First-principles data

1. NaMnSe2 (I-4m2): PET-OMat-S (machine-learned potential) enthalpy of formation -0.62 eV atom⁻¹
2. Ca3SiO5 (C3S) (P-43m): r2SCAN meta-GGA (remark: doubtful: two programs disagree under PBEsol) enthalpy of formation -3.23 eV atom⁻¹; vs lab value: Ca3SiO5 (phase not stated): formation enthalpy -2881 kJ/mol (298 K)
3. BaCdAsH (P4/nmm): DFT (PBEsol) enthalpy of formation -0.64 eV atom⁻¹
4. SrGe2 (I41/amd): SevenNet-0 (machine-learned potential) enthalpy of formation -0.50 eV atom⁻¹
5. AgLiCdO2 (P3m1): r²SCAN+D4 (remark: doubtful: it includes the strain energy of another functional's geometry) enthalpy of formation -1.00 eV atom⁻¹
6. MnSb2 (Pnnm): PET-OMat-S (machine-learned potential) enthalpy of formation -0.01 eV atom⁻¹
7. Sr2Ca4TeSe2S3 (C2): DFT (PBEsol) enthalpy of formation -2.03 eV atom⁻¹
8. CaLaPd (I4mm): DFT (PBEsol) enthalpy of formation -0.43 eV atom⁻¹
9. ordered In0.2Al0.8P0.8As0.2 (R3m): PET-MAD-S 1.6+D3(BJ) (machine-learned potential) enthalpy of formation -0.60 eV atom⁻¹
10. BaPdInGa (R3m): PET-MAD-S 1.6 (machine-learned potential) enthalpy of formation -0.65 eV atom⁻¹
11. Mn2SnSe4 (Cmmm): AM05 (remark: doubtful: it includes the strain energy of another functional's geometry) enthalpy of formation -0.30 eV atom⁻¹
12. Ti2NbMoSi4 (Pmm2): PET-OMat-S (machine-learned potential) enthalpy of formation -0.38 eV atom⁻¹
13. Zr4Ga3Si5 (Cm): HSE06 hybrid DFT enthalpy of formation -0.64 eV atom⁻¹
14. Ga2Ge2O7 (C2/m): DFT-LDA enthalpy of formation -1.97 eV atom⁻¹
15. Ca4AgAu3P4 (Imm2): r2SCAN meta-GGA enthalpy of formation -0.97 eV atom⁻¹
16. Mg2CdSe3 (Cmc21): SCAN+rVV10 (remark: doubtful: it includes the strain energy of another functional's geometry) enthalpy of formation -1.18 eV atom⁻¹
17. Ag2AuIn (P4/mmm): DFT (PBEsol) enthalpy of formation -0.12 eV atom⁻¹
18. Hf2Zr4TiVN4 (Imm2): N12 enthalpy of formation -1.15 eV atom⁻¹
19. MgTa2C (P63/mmc): DFT (PBEsol) enthalpy of formation -0.34 eV atom⁻¹
20. TiMo2Al9 (Fmmm): PET-OMat-S (machine-learned potential) enthalpy of formation -0.34 eV atom⁻¹
21. AlNiCu2 (Pmm2): DFT (PBEsol) enthalpy of formation -0.26 eV atom⁻¹
22. In2Si2O7 (indium pyrosilicate) (P21/c): r2SCAN meta-GGA enthalpy of formation -2.51 eV atom⁻¹
23. LiAlC2O6 (R-3): r²SCAN-L enthalpy of formation -2.03 eV atom⁻¹
24. ZrV2Al2 (P4/mbm): DFT (PBEsol) enthalpy of formation -0.12 eV atom⁻¹